formula, symmetry, system, method, remark, result, measured
rhombohedral F₆HfZn, No. 148, -, r²SCAN, -, theoretical density 5.12 g/cc; ΔE vs. competing phases 10 meV per atom; cohesive energy E_c 5.15 eV atom⁻¹, -
orthorhombic Br₃CsSr, No. 63, -, PBE, -, net magnetic moment μ 0.00 μB per atom, -
CoI2, C2, -, r2SCAN+U, -, E_form -0.29 eV atom⁻¹, CoI2 (P-3m1): formation enthalpy = -88.7 kJ/mol (298 K)
SiI2, P-1, -, r2SCAN+rVV10, -, theoretical density 4.08 g/cc; ΔE vs. competing phases 269 meV per atom; cohesive energy E_c 2.64 eV atom⁻¹, -
orthorhombic F₃LiNi, No. 62, -, LDA, -, average volume per atom 9.3 A^3/atom, -
Th2BrCl7, P1, -, HSE06, -, "computed smallest direct band-gap energy E_g,dir 5.14 eV", -
CoNi3, Pnma, -, r²SCAN, -, E_form 0.02 eV atom⁻¹, -
Sc4N2S3, C2/m, -, r²SCAN, -, average volume per atom 17.4 A^3/atom, -
tetragonal As₃BaNaZn₃, No. 129, -, r²SCAN, -, net magnetic moment μ 0.00 μB per atom, -
Bi2FeCrO6, R3, -, r2SCAN+U, -, maximum on-site magnetic moment 3.93 μ_B; volume magnetization μ_0M 0.19 T; energy by which FM order is favored over the best competing order -29 meV per magnetic atom, -
monoclinic AsLi, No. 14, -, r²SCAN, -, theoretical density 3.76 g/cc; ΔE vs. competing phases -9 meV per atom; cohesive energy E_c 2.80 eV atom⁻¹, "density = 3.77 g/cm³ (monoclinic, X-ray)"
orthorhombic NOP, No. 24, -, AFQMC on cohesion (against r2SCAN), -, AFQMC correction to the cohesive energy -0.02 eV atom⁻¹, -
triclinic KMo₂S₄, No. 2, -, r2SCAN+rVV10, -, E_form -1.07 eV atom⁻¹, -
Na2ZrWN4, I-4, "gap: HSE06, wavelength: 589, thickness: 500", "r2SCAN with independent particles and HSE06's gap, at long wavelengths", -, index of refraction n(λ → ∞) at the independent-particle level 2.29; long-wavelength birefringence in the independent-particle approximation 0.098, -
hexagonal C₂TaV, No. 194, -, r²SCAN, -, net magnetic moment μ 0.00 μB per atom, -
SrNi5Sn3, Cmcm, -, r²SCAN, -, average volume per atom 17.9 A^3/atom, -
Li4Ni3Fe4O11, Cm, -, r2SCAN+U, -, average volume per atom 9.1 A^3/atom, -
cubic BRh₃Tl, No. 221, -, the RPA on formation and cohesion (on PBEsol's orbitals), -, cohesive energy E_coh from ACFDT-RPA 4.96 eV atom⁻¹; formation energy in the random phase approximation -0.18 eV atom⁻¹, -
orthorhombic As₂Au₃Cs₃, No. 64, -, HSE06, -, "computed smallest direct band-gap energy E_g,dir 1.86 eV", -
TlCoBr3, R-3c, -, r2SCAN+rVV10, -, theoretical density 6.30 g/cc; ΔE vs. competing phases 42 meV per atom; cohesive energy E_c 3.08 eV atom⁻¹, -
monoclinic F₂Fe, No. 12, start: HSE06, spin-polarised G₀W₀@HSE06, -, height of the lowest empty d state above the conduction band bottom from one-shot GW on top of HSE06 1.67 eV, -
rhombohedral Cl₆Rb₃V, No. 166, -, r2SCAN+U, -, E_form -1.96 eV atom⁻¹, -
monoclinic P₅Y, No. 11, -, r2SCAN+rVV10, -, theoretical density 3.34 g/cc; ΔE vs. competing phases -34 meV per atom; cohesive energy E_c 4.34 eV atom⁻¹, -
hexagonal CHf, No. 194, -, r²SCAN, -, net magnetic moment μ 0.00 μB per atom, -
monoclinic MnO₆ReSm₂, No. 14, -, HSE06, 4f moments left out, net magnetic moment μ 0.20 μB per atom, -
orthorhombic Hg₃I₂Te₂, No. 74, -, r2SCAN+D3, -, E_form -0.28 eV atom⁻¹, -
Ca2Ir2Hg, Immm, -, r²SCAN, -, average volume per atom 21.7 A^3/atom, -
tetragonal Cl₅CoRb₃, No. 140, -, r2SCAN+U, -, theoretical density 2.97 g/cc; ΔE vs. competing phases -7 meV per atom, -
tetragonal AuInMg, No. 131, -, r²SCAN, -, average volume per atom 22.4 A^3/atom, -
monoclinic Al₂AsO₈V, No. 5, -, r2SCAN+U, -, shear modulus μ 21.2 GPa; E-modulus 34.1 GPa, -
trigonal CsIO₆Si, No. 149, -, r2SCAN+rVV10, -, computed band gap 3.63 eV, -
Na2MgSc2S5, R3m, -, r2SCAN+rVV10, the crystal is unstable, reaction energy for loss of solid sulfur 3.08 eV per S atom, -